Calculations on Al5P2AsSb2 in No. 160 with HISS+SOC yield a CBM effective mass of 0.33 mₑ. With MS2, we obtain for BeCd3Te3Se in No. 160 a CBM effective mass of 0.13 mₑ. With BEEF-vdW, we obtain for Sc2TeS in No. 160 (-2% biaxial strain in the (11-20) plane) an average volume per atom of 20.8 Å³/atom. Calculations on CdAl4As4Te in R3m with DFT-PBEsol yield an average volume per atom of 24.7 Å³/atom. Calculations on Ta3NbW2Cu2 in No. 25 with DFT-r2SCAN yield an intrinsic resistivity at 300 K of 35.9 μΩ·cm. Calculations on ScGa2AlN4 in Amm2 with mBEEF yield a formation enthalpy of -1.06 eV per atom. Calculations on BaMg2AuZn in I4mm with DFT-PBEsol yield a stiffness matrix element C33 of 56.75 GPa, a stiffness matrix element C44 of 21.39 GPa, an intraband plasma frequency ωp (isotropic average) of 4.994 eV, a Drude ħω_p (ab-plane component) of 5.035 eV, a ħω_p,c of 4.910 eV and a direction-averaged ρλ of 12.81 10⁻¹⁶ Ω m². With DFT-r2SCAN, we obtain for ZrMoSe3Te in No. 156 (remark: doubtful: it includes the strain energy of another functional's geometry) a formation enthalpy of -0.89 eV per atom.